Computed values

Crystal	Space group	Case	Functional	Remark	γ_surf [J m⁻²]
IrNiO₄ (110) surface	I4₁md, no. 109	6.6 Å film	DFT (PBEsol)	-	1.60
MgAg₃ (0001) surface	P6₃/mmc, no. 194	7.1 Å film	AM05	doubtful: it includes the strain energy of another functional's geometry	1.05
CrIr₃ (311) surface	Pm-3m, no. 221	5.7 Å film	DFT (r2SCAN)	-	3.20
Al₂SiS (110) surface	I-42d, no. 122	11.7 Å film	DFT (PBEsol)	-	0.78
NiPtO₃ (11-20) surface	R-3, no. 148	10.3 Å film	AM05	not the ground state; doubtful: it includes the strain energy of another functional's geometry	1.51
ScCuIn	P-62m	(10-10) surface, 12.7 Å film	DFT (r2SCAN)	-	1.55
ZrPd₃ (100) surface	I4/mmm, no. 139	4.0 Å film	PET-OMat-S (machine-learned potential)	-	1.74
CuMoO₄ (110) surface	Cmcm, no. 63	9.6 Å film	rev-vdW-DF2	doubtful: it includes the strain energy of another functional's geometry	2.11
ordered YGa₁.₅Al₁.₅ (0001) surface	R-3m, no. 166	9.3 Å film	hybrid DFT (HSE06)	doubtful: it includes the strain energy of another functional's geometry	1.12
La3P2S	P-3m1	(11-20) surface, 10.5 Å film	optB86b-vdW	doubtful: it includes the strain energy of another functional's geometry	1.37
Ca2LaN2	R-3m	(11-20) surface, 3.7 Å film	r2SCAN+SOC	-	0.62
La₂AuCu (110) surface	Pmn2₁, no. 31	7.9 Å film	HSE12	doubtful: it includes the strain energy of another functional's geometry	0.96